zinc blende gallium arsenide (space group F-43m), B-Ga pair (BGa–GaAs), charge +1, spin 1/2, about Cs symmetry, nucleus: Ga with 4 As at 2.45 to 2.48 Å, 6.08 Å from the atom with the most spin, mean of 2 alike by r2SCAN on HSE06 geometries (remark: probably depends on the cell's size) => atomic spin population (Voronoi partitioning) 0.014 electrons
rutile titanium dioxide (space group P4_2/mnm), Co incorporated on the Ti sublattice (CoTi), charge -1, spin 2, about D2h symmetry, nucleus: Co with 6 O at 1.97 to 2.01 Å, part of the defect and with the most spin by HSE (remark: the ground state is unsure) => atomic spin population (Voronoi partitioning) 3.217 electrons, p-orbital spin population in the atom's PAW sphere 0.005 electrons, d-projected spin magnetization within the atom's PAW sphere 3.185 electrons
HfO2 (space group Pca21), Ta on Hf's site next to Y on Hf's site, charge +1, spin 1/2, about C1 symmetry, nucleus: Hf with 7 O at 2.05 to 2.21 Å, 2.15 Å from the atom with the most spin by PBEsol on HSE06 geometries (remark: the electron may be partly the host's own) => atomic spin population (Voronoi partitioning) -0.011 electrons
4H-silicon carbide, S-N pair (S_C–N_i), 4H polytype, charge 0, spin 1/2, on the hexagonal site of C, about C1 symmetry, nucleus: Si with 3 C at 1.84 to 1.88 Å, 1 S at 2.14 Å and 1 Si at 2.63 Å, with the most spin by r2SCAN on HSE06 geometries (remark: this charge is never the stable one) => atomic spin population (Voronoi partitioning) 0.251 electrons
ordered Hf0.5Zr0.5O2 (space group Pc), La-vacancy pair (LaHf–VO), polar orthorhombic phase, Hf and Zr in alternate (001) planes, charge 0, spin 1/2, on the O site with 2 Hf and 1 Zr at a mean 2.11 Å, about C1 symmetry, nucleus: Hf with 6 O at 2.03 to 2.22 Å, 3.6 Å from the atom with the most spin by DD-PBE0 on HSE06 geometries => atomic spin population (Voronoi partitioning) 0.143 electrons
wurtzite gallium nitride, Ca incorporated on the Ga sublattice (CaGa), charge +1, spin 1, about Cs symmetry, nucleus: Ga with 4 N at 1.94 to 1.95 Å, 4.68 Å from the atom with the most spin, mean of 2 alike by HSE => atomic spin population (Voronoi partitioning) 0.003 electrons, p-orbital spin population in the atom's PAW sphere 0.004 electrons, d-projected spin magnetization within the atom's PAW sphere 0.002 electrons
α-Al2O3 (space group R-3c), La on Al's site next to interstitial O, charge +1, spin 1/2, about C1 symmetry, nucleus: La with 11 O at 2.12 to 3.04 Å, part of the defect, 2.56 Å from the atom with the most spin by DD-PBE0 on HSE06 geometries => atomic spin population (Voronoi partitioning) -0.004 electrons
zinc blende gallium phosphide (space group F-43m), Pt incorporated on the Ga sublattice (PtGa), charge -2, spin 1/2, about Cs symmetry, nucleus: P with 3 Ga at 2.31 to 2.33 Å and 1 Pt at 2.32 Å, 2.32 Å from the atom with the most spin, mean of 2 alike by r2SCAN on HSE06 geometries => atomic spin population (Voronoi partitioning) 0.050 electrons
rutile tin dioxide, Au incorporated on the Sn sublattice (AuSn), charge -1, spin 1, about D2h symmetry, nucleus: Sn with 6 O at 2.02 to 2.07 Å, 3.72 Å from the atom with the most spin, mean of 4 alike by PBEsol on HSE06 geometries (remark: the ground state is unsure) => atomic spin population (Voronoi partitioning) 0.004 electrons
hafnon (hafnium silicate), Al-vacancy pair (AlSi–VO), charge 0, spin 1/2, about Cs symmetry, nucleus: Hf with 7 O at 2.06 to 2.21 Å, 3.05 Å from the atom with the most spin by DD-PBE0 on HSE06 geometries => atomic spin population (Voronoi partitioning) 0.088 electrons
diamond-cubic Ge (space group Fd-3m), Au on Ge's site, at the measured lattice, charge 0, spin 1/2, about Cs symmetry, nucleus: Ge with 3 Ge at 2.41 to 2.47 Å and 1 Au at 2.48 Å, 3.89 Å from the atom with the most spin by DD-PBE0 on HSE06 geometries (remark: sensitive to the k-mesh) => atomic spin population (Voronoi partitioning) 0.007 electrons
m-zirconia, Cl-vacancy pair (ClO–VO), charge 0, spin 1/2, on the O site with 3 Zr at a mean 2.09 Å and the O site with 3 Zr at a mean 2.09 Å, about C1 symmetry, nucleus: Zr with 5 O at 2.11 to 2.34 Å and 1 Cl at 2.42 Å, with the most spin by DD-PBE0 on HSE06 geometries => atomic spin population (Voronoi partitioning) 0.478 electrons
wurtzite AlN (space group P63mc), Sc on Al's site next to Si on Al's site, charge 0, spin 1/2, about C1 symmetry, nucleus: Si with 4 N at 1.71 to 1.79 Å, part of the defect, 3.18 Å from the atom with the most spin by DD-PBE0 on HSE06 geometries => atomic spin population (Voronoi partitioning) 0.015 electrons
beta-Si3N4 (space group P63/m), Hf on Si's site next to a vacancy of N, charge 0, spin 1/2, on the N site with 3 Si at a mean 1.73 Å, about Cs symmetry, nucleus: Si with 3 N at 1.72 to 1.79 Å, 2.66 Å from the atom with the most spin by HSE => atomic spin population (Voronoi partitioning) 0.199 electrons, l = 0 projected spin population in the atom's PAW sphere 0.035 electrons, p-orbital spin population in the atom's PAW sphere 0.068 electrons, d-projected spin magnetization within the atom's PAW sphere 0.008 electrons
zinc blende Si0.5Ge0.5, Ag incorporated on the Si sublattice (AgSi), an ordered alloy, charge +1, spin 1, about Cs symmetry, nucleus: Ge with 3 Si at 2.37 to 2.40 Å and 1 Ag at 2.53 Å, 4.16 Å from the atom with the most spin, mean of 2 alike by PBEsol on HSE06 geometries => atomic spin population (Voronoi partitioning) 0.177 electrons
diamond cubic Si (space group Fd-3m), Ga on Si's site next to Te on Si's site, charge 0, spin 1/2, about C3v symmetry, nucleus: Si with 4 Si at 2.36 Å, 4.48 Å from the atom with the most spin, mean of 3 alike, the higher in isotropic coupling's size of 2 such by DD-PBE0 on HSE06 geometries (remark: the cell is far too small for this state; sensitive to the k-mesh) => atomic spin population (Voronoi partitioning) 0.003 electrons